DFT results

scalar-relativistic r2SCAN gives an isolated V⁰–Ir⁰ atom pair (lowest electronic state found, relative to the separate atoms) (remark: not checked against measurements; r2SCAN's free V atom has a configuration that isn't the lowest in CCSD(T); lacks spin-orbit coupling, which matters here) an interaction energy (1.6 Å apart) of -0.063 eV and an interaction energy (1.8 Å apart) of -3.596 eV. HISS predicts that an O vacancy with added 2 F near the interface of monoclinic HfO2(001) on amorphous SiO2 (0.2 Å into the monoclinic HfO2 from interface 1) (remark: one site in one model; includes a wider rearrangement of the stack; the same calculation in HSE06 missed its lab check) has a transition level above valence band of monoclinic HfO2 (0/-2) of 6.03 eV. r2SCAN+rVV10 predicts that a surface Ir atom (bonded to 9 Ir, and to C of the adsorbate; 0.1 Å above the adsorbate-free surface's top heavy atom; one of 2 alike) beside reacted CH2 (split into CH (on Ir) and H (on Ir)) on pristine iridium (111) substrate (coverage 0.98 per nm²) (remark: other products may be lower) has a shortest bond length Ir-Ir of 2.66 Å, a longest bond length Ir-Ir of 2.80 Å and a bond length Ir-C (to the adsorbate) of 2.00 Å. r²SCAN predicts that 4H-SiC (P63mc) doped with antimony to 1.0×10²¹ cm⁻³ (2.08% of the carbon sites) (periodic array of neutral dopants, site beside 4 Si (hexagonal), at the undoped r2SCAN lattice, site symmetry 3m, no spin-orbit coupling) (remark: the same calculation in HSE06 missed its lab check; another form is close in energy, and other methods may prefer it) has a calculated change in the band gap on doping (between the host-like band edges) of -0.357 eV.